Sb8S6Te5Se (Pm, #6) was studied in r²SCAN+D3(BJ), where its mh* (harmonic average over directions) equals 0.616 mₑ and its formation energy referenced to the P21/m phases of Sb4S3Se3 and Sb4S3Te3 equals 4.349 meV/atom.

Within PBE, SnZr3Si4S2O14 (Pm, #6) (remark: doubtful) is found to have a mh* (harmonic average over directions) of 1.530 mₑ.

A 2D sheet of Sn3MgO4 (I4mm, #107) (2L) was studied in PBEsol+D3, where its mh* (harmonic average over directions) equals 1.403 mₑ.

Within PBEsol, SnSi5C6 (Pm) is found to have a mh* (harmonic average over directions) of 0.555 mₑ.

A 2D sheet of orthorhombic SiP (1L) was studied in r²SCAN+D3(BJ), where its mh* (harmonic average over directions) equals 1.711 mₑ.

SnSi3C4 (P-43m, #215) was studied in r2SCAN, where its mh* (harmonic average over directions) equals 0.601 mₑ, its frequency of the highest optical mode at Γ in the computed cell equals 806.5 1/cm and its formation energy referenced to the F-43m phases of SiC and SnC equals 103.9 meV/atom.

B3C6PN2 (P1, #1) was studied in PBE, where its mh* (harmonic average over directions) equals 0.379 mₑ.

Within LDA, CdMg3S4 (Pm-3m, #221) (remark: doubtful: the gap is so narrow that the bands may be inverted) is found to have a mh* (harmonic average over directions) of 0.332 mₑ.

Within PBEsol, TiZrSrBaO6 (I-4, #82) (remark: doubtful) is found to have a mh* (harmonic average over directions) of 1.413 mₑ.

BiVLiNaO6 (R3, #146) was studied in revPBE (remark: doubtful), where its mh* (harmonic average over directions) equals 2.335 mₑ.

Al6AsP2Sb3 (Cm, #8) was studied in PBEsol, where its mh* (harmonic average over directions) equals 0.202 mₑ.

Within r²SCAN+D3(BJ)-ATM, H8AsPF2 (Cm, #8) (remark: doubtful) is found to have a mh* (harmonic average over directions) of 4.775 mₑ.

A 2D sheet of PtHfSSe3 (Pm, #6) (1L) was studied in PBE+D3(BJ), where its mh* (harmonic average over directions) equals 0.472 mₑ.

HgCs2Cl4 (P21, #4) was studied in r2SCAN (remark: doubtful), where its mh* (harmonic average over directions) equals 1.455 mₑ.

NbYO4 (P2/c, #13) was studied in PBEsol, where its mh* (harmonic average over directions) equals 1.713 mₑ.

PbBaSO5 (Cm, #8) was studied in PBEsol, where its mh* (harmonic average over directions) equals 2.435 mₑ.

Within PBEsol, Si2As3PO14 (P1, #1) is found to have a mh* (harmonic average over directions) of 2.304 mₑ and a formation energy referenced to the P21/c phases of SiP2O7 and SiAs2O7 of 7.365 meV/atom.

In2B3AlAs6 (Cm) was studied in r2SCAN, where its mh* (harmonic average over directions) equals 0.162 mₑ.

Within LDA, Si2GeO6 (C222, #21) (remark: doubtful) is found to have a mh* (harmonic average over directions) of 2.945 mₑ.

VGaC2 (P63mc, #186) was studied in revPBE, where its mh* (harmonic average over directions) equals 0.534 mₑ.

Pb4S2SeTe (P2/m, #10) was studied in optB88-vdW (remark: doubtful), where its mh* (harmonic average over directions) equals 0.135 mₑ.

Within r2SCAN, HfGeSn4N8 (Pm) (remark: doubtful) is found to have a mh* (harmonic average over directions) of 1.596 mₑ.

Within r2SCAN, vacancy-ordered double perovskite Cs2TeCl6 (Fm-3m) is found to have a mh* (harmonic average over directions) of 2.109 mₑ.

SnCdMgGeO6 (R3, #146) was studied in WC, where its mh* (harmonic average over directions) equals 1.877 mₑ.

Within r2SCAN, ReLi4NaO6 (C2, #5) (remark: doubtful) is found to have a mh* (harmonic average over directions) of 2.728 mₑ.

Within revPBE, ZrSiC2 (R3m, #160) is found to have a mh* (harmonic average over directions) of 0.787 mₑ.

Cd6Zn2S3Se5 (Cm, #8) was studied in LDA, where its mh* (harmonic average over directions) equals 0.284 mₑ.

Within PBE+D3(BJ), a sheet of Mo2S3Se (P2/m) (1 layer) is found to have a mh* (harmonic average over directions) of 0.614 mₑ.

Within PBEsol+U, chromatite (CrCaO4) (remark: doubtful) is found to have a mh* (harmonic average over directions) of 4.591 mₑ.

Within r2SCAN, Cd4TeSe2S (P-42m, #111) is found to have a mh* (harmonic average over directions) of 0.235 mₑ.

Within PBE+D3(BJ), ZnCdMgS2O (Cmc21, #36) is found to have a mh* (harmonic average over directions) of 0.659 mₑ and a formation energy referenced to the Cmc21 phases of MgCdZnO3 and MgCdZnS3 of -14.52 meV/atom.

A 2D sheet of ZnSnS2 (R3m, #160) (4L) was studied in rev-vdW-DF2 (remark: doubtful: the gap is so narrow that the bands may be inverted), where its mh* (harmonic average over directions) equals 1.919 mₑ.